compound  case  method  remark  result
the 180° domain wall on (10-10) in wurtzite BN  the zigzag inversion boundary IDB*, at -2% biaxial strain across the polar axis  DFT (PBEsol)  not checked against measurements; the path didn't fully converge  Peierls energy barrier for one-step translation of the whole domain wall 1666.7 mJ/m²
(100)-oriented 180° domain boundary in polar orthorhombic HfO2, space group Pca2_1  ε_biax = -2% in the plane ⊥ polar axis, tetragonal pattern kept, polar layers shifted by ½ cell  HSE06 on r2SCAN+rVV10 geometries  not checked against measurements; no true barrier, as the top lies below an end in this method  Em of the whole wall for one step, with O retained in its cation tetrahedron -2.1 mJ/m²
(110) 180° domain wall in tetragonal BaTiO3  biaxially strained by -2.5% in the plane perpendicular to the polarization  LDA on r2SCAN+rVV10 geometries  not checked against measurements; may not be converged with the cell's length  Peierls energy barrier for one-step translation of the whole domain wall 100.1 mJ/m²
(100) 180° domain wall in tetragonal PbTiO3  biaxially strained by -1% in the plane perpendicular to the polarization  HSE06 on r2SCAN+rVV10 geometries  not checked against measurements; may not be converged with the cell's length  Peierls energy barrier for one-step translation of the whole domain wall 308.9 mJ/m²